First-principles data

| compound | space group | method | remark | result |
|---|---|---|---|---|
| Zr3SnO8(2 0 1) | P-4m2 | r2SCAN meta-GGA | - | surface energy γ 1.1 J m-2 |
| TlCu3Al4O12(3 0 1) | Im-3 | r2SCAN meta-GGA | may be polar | surface energy γ 1.7 J m-2 |
| PbSnSe2 | Amm2 | vdW-DF3-opt2 | - | formation energy from the elements -0.5 eV atom⁻¹ |
| Mo4Cr4Re4Si23 | C2 | HSE06 hybrid DFT | - | calculated min. direct gap 1.05 eV; calculated energy gap including spin-orbit interaction 0.83 eV |